{"compound": "freestanding (112̄0)-oriented film of wurtzite GaN (P63mc, 10 cation layers thick)", "system": "H₂O coverage of 3 per 29 Å² on each side", "method": "LDA on r2SCAN+rVV10 geometries", "remark": "not checked against measurements", "energy relative to the bulk wurtzite (P63mc) phase and free H2O at 0 K [meV per cation]": -260.0}